Formula & Space group & Case & Theory & Distance between the Ge-S neighbours that the load stretches most (at 31.5% shear strain) [Å] \\
\hline
Ge & Fd-3m & ordered alloy with S on 1 of 16 Ge sites, neutral Ge15S cell of symmetry F-43m, in shear on (111) along [11-2], other stresses relaxed & r2SCAN & 2.977 \\